Computed values

r²SCAN+rVV10 predicts that monoclinic C4H7N3O [P2_1/c] has a formation energy of -0.17 eV per atom.

r²SCAN gives monoclinic Ni7Ti3 [C2/m] a formation energy of -0.41 eV per atom.

r²SCAN+rVV10 gives hexagonal MoNbSe4 [P-6m2] a formation energy of -0.87 eV per atom.

r²SCAN predicts that K2ThMo3O12 [C2/c] has a formation energy of -2.51 eV per atom.

r²SCAN predicts that tetragonal ZnY2Ca [P4/mmm] has a formation energy of -0.13 eV per atom.

r²SCAN gives orthorhombic Mo3VP2 [Immm] a formation energy of -0.50 eV per atom.

r²SCAN gives monoclinic Rh2NiLa8C [P2/m] a formation energy of -0.34 eV per atom.

r²SCAN+U gives trigonal MoSrF6 [P312] a formation energy of -3.31 eV per atom.